Computed values

We ran N12 on Sc2MnNiO6 (P21/c) (remark: doubtful: it includes the strain energy of another functional's geometry) and found that its energy of formation is -2.34 eV/atom.
We ran LDA on the Pt-Ni-Sn compound Pt$_4$Ni$_3$Sn (No. 139) (spins ferromagnetic) (remark: doubtful: it includes the strain energy of another functional's geometry) and found that its energy of formation is -0.20 eV/atom.
We ran WC on platinum palladium nickel germanide (PtPd$_2$NiGe$_4$) (No. 6) (remark: doubtful: it includes the strain energy of another functional's geometry) and found that its energy of formation is -0.46 eV/atom.
We ran PET-MAD-S 1.6 (machine-learned potential) on lithium thallium telluride (LiTlTe$_2$) (No. 122) and found that its energy of formation is -0.57 eV/atom.
When molybdenum cobalt platinum silicide (MoCo$_2$PtSi$_5$) (No. 8) is calculated with r²SCAN, the energy of formation is -0.38 eV/atom.
When wolframite-type NbScO$_4$ is calculated with TPSS (remark: doubtful: it includes the strain energy of another functional's geometry), the energy of formation is -3.13 eV/atom.
When yttrium oxide (Y$_2$O) (No. 141) is calculated with MACE-MPA-0 (machine-learned potential), the energy of formation is -1.92 eV/atom.
We ran PBEsol on the Nb-Ru-Al compound Nb$_2$Ru$_5$Al (No. 47) and found that its energy of formation is -0.25 eV/atom.
When indium aluminum phosphide (In$_5$AlP$_6$) (No. 12) is calculated with GAM, the energy of formation is 0.37 eV/atom.
When magnesium titanium chloride (MgTiCl$_6$) (No. 143) is calculated with PBEsol, the energy of formation is -1.64 eV/atom.
When CrRbSe$_2$O$_8$ (No. 147) is calculated with PBEsol, the energy of formation is -1.21 eV/atom.
When the Y-Pd-Zn compound YPd$_2$Zn$_3$ (No. 191) is calculated with r²SCAN, the energy of formation is -0.67 eV/atom.
We ran SG4 on ruthenium zinc phosphide (Ru$_6$Zn$_5$P) (No. 71) (remark: doubtful: it includes the strain energy of another functional's geometry) and found that its energy of formation is -0.05 eV/atom.
We ran optB86b-vdW on FeCo2Pt5Ni2 (P2/m) (remark: doubtful: it includes the strain energy of another functional's geometry) and found that its energy of formation is -0.11 eV/atom.
When the Er-Co-Al-Ga compound ErCoAlGa (No. 36) is calculated with PBEsol, the energy of formation is -0.53 eV/atom.
When lead cadmium telluride (PbCd$_4$Te$_5$) (No. 139) is calculated with HSE06 (remark: doubtful: it includes the strain energy of another functional's geometry), the energy of formation is -0.38 eV/atom.